Calculated properties

[r2SCAN+rVV10] CrFe3As3 (C2/m): maximum local moment m_max = 2.92 μB, magnetization = 0.00 T, modulus of the electron spin polarization P(EF) = 0.00 %, ferromagnetic stabilization energy relative to the lowest competing magnetic order = -89 meV per magnetic atom